First-principles data

When orthorhombic VPtO4 (#65) is calculated with HSE06, the calculated lowest direct bandgap is 1.34 eV.

We ran r2SCAN on rhombohedral Ra3Sb2O8 (#166) and found that its volume is 18.6 Å^3/atom.

We ran r2SCAN+U on triclinic Mg8Cu15GeO32 (#1) and found that its volume is 11.1 Å^3/atom.

When the (2 1 0) facet of cubic tin disulfide (SnS2) (#227) is calculated with r2SCAN, the E_vac − E_VBM is 6.03 eV. As measured, SnS2 (P-3m1) has an ionisation energy of 6.44 eV (single crystal, 300 K, slight surface contamination, possible band bending, XPS).